Crystal; System; Functional; Remark; lg(k_rev/s⁻¹) at 300 °C, site-normalised, unit coverages
reaction RuCp(CO)2* → Ru(CO)2* + (Cp)* on Ru(0001); -; harmonic transition-state theory on rev-vdW-DF2; "this method missed its lab check on barriers; a ligand is bound by another atom than usual; a much lower path may exist; DFT didn't follow the whole path"; 2.0
the reaction HCOOH* → CHOH* + O* on Ir(111) precovered with 7.8 CO per nm²; 1.03 nm² cell; harmonic transition-state theory on r2SCAN+rVV10//rev-vdW-DF2; "the same calculation in rev-vdW-DF2 missed its lab check on clean surfaces' barriers; the layer rearranges into a higher form than its reference, and a lower one may exist; the barrier may be too high, as the path starts above the reactants' lowest state"; 5.0
reaction Mo(PhMe)2* + O* → Mo(cyclo[C(CH2)CHCHCHCHCH])(PhMe)* + OH* on Mo(110); -; harmonic transition-state theory on r2SCAN+rVV10//rev-vdW-DF2; "the same calculation in rev-vdW-DF2 missed its lab check on barriers; an adsorbate's ring lies on the surface, and has nearly left its metal"; -21.6